DFT results

bare (001) surface of monoclinic HfO2, F atom (bonded to Si, and to Hf of the surface; F-Si 1.69 Å, F-surface Hf 2.34 Å; one of 2 alike) of intact adsorbed SiF4, coverage = 0.95/nm2 by PBEsol ΔSCF on r2SCAN+rVV10 geometries (remark: not checked against measurements; the surface is metastable, as it has a lower form; at best metastable, as a reacted form is lower; a bond of the surface opens) -> F 1s binding energy shift relative to F bonded to Si in gas-phase SiF4 -2.53 eV